Simulation summary

According to MGGAC, neutral H in an interstitial position (H_i) in BiP2Te3Y6 (P-1) (36-atom cell) has a density of states within about 0.4 eV of the Fermi energy of 0.293 states/eV per atom. According to PBEsol, Sc substituting for Ta in TaFeCo4 (F-43m) (1 in 4) has a density of states within about 0.4 eV of the Fermi energy of 1.239 states/eV per atom, a spin polarization ratio near the Fermi energy of -54.88 %, a total spin moment per cell of 27.37 μ_B and a highest spin magnetic moment among all atomic sites of 2.679 μ_B. At the HSEsol level, a Cu dopant on a Pt site (Cu_Pt) (12-fold site) in Bi2CaP2Pt7 (I4/mmm) (1 in 14) shows a density of states within about 0.4 eV of the Fermi energy of 0.289 states/eV per atom. According to r2SCAN, neutral interstitial La (La_i) in In3La9N2 (P-3m1) (28-atom cell) has a density of states within about 0.4 eV of the Fermi energy of 0.841 states/eV per atom. At the r2SCAN+rVV10 level, a Mg dopant on a Zn site (Mg_Zn) (next to 6 Cu and 8 Zn) in Cu4Zn3 (I4/mmm) (1 in 15) shows a density of states within about 0.4 eV of the Fermi energy of 0.252 states/eV per atom. At the rev-vdW-DF2 level, a neutral vacant Sn site (Va_Sn) in PtSn2Ti6 (P-62m) (27-atom cell) shows a density of states within about 0.4 eV of the Fermi energy of 1.265 states/eV per atom. At the AM05 level, BGe2Mn6 (P31m) shows a density of states within about 0.4 eV of the Fermi energy of 0.858 states/eV per atom, a spin polarization ratio near the Fermi energy of 8.59 % and a highest spin magnetic moment among all atomic sites of 2.827 μ_B. At the HSE06 level, a neutral Ga-on-Hf antisite in MgHf2Ga9 (P4/mmm) (24-atom cell) shows a density of states within about 0.4 eV of the Fermi energy of 0.350 states/eV per atom.